{"compound": "trigonal Fe₆N", "space_group": "P3̄1m", "method": "SevenNet-l3i5 (machine-learned potential)", "C44 [GPa]": 59.75, "isotropic Poisson ratio (VRH)": 0.348, "polycrystalline longitudinal elastic wave velocity v_l [km/s]": 5.843, "transverse wave speed c_T in a polycrystalline solid [km/s]": 2.822, "Debye temperature Θ_D from the average sound velocity [K]": 427.2}
{"compound": "La2TeS", "space_group": "R-3m", "method": "PET-OMat-S (machine-learned potential)", "C44 [GPa]": 50.12, "isotropic Poisson ratio (VRH)": 0.304, "polycrystalline longitudinal elastic wave velocity v_l [km/s]": 4.033, "transverse wave speed c_T in a polycrystalline solid [km/s]": 2.141, "Debye temperature Θ_D from the average sound velocity [K]": 230.5}
{"compound": "hexagonal InSb", "space_group": "P6₃/mmc", "system": "constrained to the InAs lattice", "measured": "unstrained InSb (sphalerite, F-43m): Poisson's ratio 0.27", "method": "SevenNet-l3i5 (machine-learned potential)", "C44 [GPa]": 33.84, "isotropic Poisson ratio (VRH)": 0.465}
{"compound": "trigonal CoNi₃Pd₂", "space_group": "P3m1", "method": "MACE-MPA-0 (machine-learned potential)", "C44 [GPa]": 63.05, "isotropic Poisson ratio (VRH)": 0.326, "polycrystalline longitudinal elastic wave velocity v_l [km/s]": 5.363, "transverse wave speed c_T in a polycrystalline solid [km/s]": 2.725, "Debye temperature Θ_D from the average sound velocity [K]": 390.1}
{"compound": "tetragonal Li₃PO₄", "space_group": "I4̄2m", "method": "SevenNet-0 (machine-learned potential)", "C44 [GPa]": 53.23, "isotropic Poisson ratio (VRH)": 0.264, "polycrystalline longitudinal elastic wave velocity v_l [km/s]": 7.049, "transverse wave speed c_T in a polycrystalline solid [km/s]": 3.995, "Debye temperature Θ_D from the average sound velocity [K]": 612.6}
{"compound": "trigonal LaGeNbO₆", "space_group": "P3̄1c", "method": "SevenNet-l3i5 (machine-learned potential)", "C44 [GPa]": 50.02, "isotropic Poisson ratio (VRH)": 0.331, "polycrystalline longitudinal elastic wave velocity v_l [km/s]": 6.136, "transverse wave speed c_T in a polycrystalline solid [km/s]": 3.088, "Debye temperature Θ_D from the average sound velocity [K]": 431.8}
{"compound": "hexagonal SrPdTl", "space_group": "P6̄2m", "method": "DFT (PBEsol)", "C44 [GPa]": 33.38, "isotropic Poisson ratio (VRH)": 0.320, "polycrystalline longitudinal elastic wave velocity v_l [km/s]": 3.150, "transverse wave speed c_T in a polycrystalline solid [km/s]": 1.621, "Debye temperature Θ_D from the average sound velocity [K]": 185.9}
{"compound": "tetragonal MnCo₂Ni", "space_group": "I4̄m2", "method": "PET-OMat-S (machine-learned potential)", "C44 [GPa]": 191.2, "isotropic Poisson ratio (VRH)": 0.141, "polycrystalline longitudinal elastic wave velocity v_l [km/s]": 5.668, "transverse wave speed c_T in a polycrystalline solid [km/s]": 3.663, "Debye temperature Θ_D from the average sound velocity [K]": 547.6}
{"compound": "cubic HfIr₃", "space_group": "Pm3̄m", "method": "DFT (r2SCAN)", "C44 [GPa]": 223.2, "isotropic Poisson ratio (VRH)": 0.263, "polycrystalline longitudinal elastic wave velocity v_l [km/s]": 5.067, "transverse wave speed c_T in a polycrystalline solid [km/s]": 2.872, "Debye temperature Θ_D from the average sound velocity [K]": 382.9}
{"compound": "rhombohedral Ga₅N₂PAs₂", "space_group": "R3m", "method": "MACE-MPA-0 (machine-learned potential)", "C44 [GPa]": 34.77, "isotropic Poisson ratio (VRH)": 0.315, "theoretical Vickers hardness (H_v, empirical model) [GPa]": 5.316, "polycrystalline longitudinal elastic wave velocity v_l [km/s]": 5.056, "transverse wave speed c_T in a polycrystalline solid [km/s]": 2.627, "Debye temperature Θ_D from the average sound velocity [K]": 333.1}
{"compound": "trigonal Zn₃Hg₃S₄Te₂", "space_group": "P3m1", "method": "MACE-MPA-0 (machine-learned potential)", "C44 [GPa]": 9.79, "isotropic Poisson ratio (VRH)": 0.388, "polycrystalline longitudinal elastic wave velocity v_l [km/s]": 2.928, "transverse wave speed c_T in a polycrystalline solid [km/s]": 1.255, "Debye temperature Θ_D from the average sound velocity [K]": 141.6}
{"compound": "hexagonal Mg₂CoAl", "space_group": "P6₃/mmc", "system": "constrained to the Mg₂PtAl lattice", "method": "PET-OMat-S (machine-learned potential)", "C44 [GPa]": 37.21, "isotropic Poisson ratio (VRH)": 0.275, "polycrystalline longitudinal elastic wave velocity v_l [km/s]": 5.458, "transverse wave speed c_T in a polycrystalline solid [km/s]": 3.038, "Debye temperature Θ_D from the average sound velocity [K]": 384.6}
{"compound": "trigonal Ca₂CdO₃", "space_group": "P3̄m1", "system": "constrained to the Ca₂MgO₃ lattice", "method": "MACE-MPA-0 (machine-learned potential)", "C44 [GPa]": 83.22, "isotropic Poisson ratio (VRH)": 0.304, "polycrystalline longitudinal elastic wave velocity v_l [km/s]": 7.297, "transverse wave speed c_T in a polycrystalline solid [km/s]": 3.871, "Debye temperature Θ_D from the average sound velocity [K]": 553.9}
{"compound": "cubic Sc₅AgS₈", "space_group": "F4̄3m", "method": "DFT (PBEsol)", "C44 [GPa]": 26.85, "isotropic Poisson ratio (VRH)": 0.380, "polycrystalline longitudinal elastic wave velocity v_l [km/s]": 5.687, "transverse wave speed c_T in a polycrystalline solid [km/s]": 2.502, "Debye temperature Θ_D from the average sound velocity [K]": 302.9}
{"compound": "hexagonal ZrScZn₄", "space_group": "P6₃mc", "method": "PET-OMAD-S (machine-learned potential)", "C44 [GPa]": 47.08, "isotropic Poisson ratio (VRH)": 0.280, "polycrystalline longitudinal elastic wave velocity v_l [km/s]": 4.848, "transverse wave speed c_T in a polycrystalline solid [km/s]": 2.678, "Debye temperature Θ_D from the average sound velocity [K]": 352.0}
{"compound": "Sn3Pb5O8", "space_group": "I4mm", "method": "SevenNet-l3i5 (machine-learned potential)", "C44 [GPa]": 10.17, "isotropic Poisson ratio (VRH)": 0.284}